Simulation summary

When rhombohedral AsBi3Te6 [R3m] is calculated with r²SCAN + SOC (remark: The undoped crystal's own electrons and holes change the coefficient by 10 μV/K or more up to 10¹⁹ per cm³ at 300 K, up to 10²⁰ at 600 K and up to 10²⁰ at 900 K, and the second set's often at heavier doping and lower temperature too. Those values, of which some even have their sign reversed, hang on the gap, and on giving electrons and holes the same relaxation time. r2SCAN usually makes a gap too narrow. HSE06 gives these bands a gap of 0.07 eV), the undoped Seebeck coefficient (a, 300 K) is 28 μV/K, the undoped Seebeck coefficient (a, 600 K) is -14 μV/K, the undoped Seebeck coefficient (a, 900 K) is -29 μV/K, the undoped Seebeck coefficient (c, 600 K) is 183 μV/K and the undoped Seebeck coefficient (c, 900 K) is 138 μV/K.